DFT results

[HSE06 on r2SCAN+rVV10 geometries] Pca2_1 ZrO2 (010) slab in vacuum (6 cation layers), polar axis: c, adsorbed HF: 2 per face, cell area: 27 Å² (remark: not checked against measurements; the bare film is only metastable): energy change from the bare film (per HF taken up, negative if favorable) = -2.154 eV